r2SCAN + spin-orbit coupling gives KPdPSe4 [I4/mcm] a valence spin splitting of 0.00 meV, a valence spin splitting coefficient α of 0.00 eV Å, a conduction spin splitting of 0.00 meV and a conduction spin splitting coefficient α of 0.00 eV Å.
r2SCAN predicts that cubic Fr2KCrH6 [Fm-3m] has a volume of 18.5 Å³ per atom.
r2SCAN + spin-orbit coupling gives Rb2Ag2ZrSe4 [C222] a valence spin splitting of 0.00 meV, a valence spin splitting coefficient α of 0.06 eV Å and a conduction spin splitting of 0.00 meV.
r2SCAN predicts that hexagonal Lu5Ir3 [P63/mcm] has an interband ε2 (0.5 eV) of 56, an interband ε2 (0.75 eV) of 42, an interband ε2 (1 eV) of 38, an interband ε2 (1.25 eV) of 35, an interband ε2 (1.5 eV) of 33 and an interband ε2 (2 eV) of 24.
r2SCAN+U+rVV10 gives triclinic NaTl2MnBr6 [P-1] a magnetisation of 0.16 T.
HSE06 predicts that trigonal K3Zn2CoF9 [P-3m1] has a calculated band gap of 5.07 eV.
r2SCAN gives tetragonal In12GeBi3 [P4/mmm] an interband ε2 (3 eV) of 9.7 and an interband ε2 (5 eV) of 1.7.
r2SCAN predicts that MgSc4S5 [I4/m] has a volume of 17.7 Å³ per atom.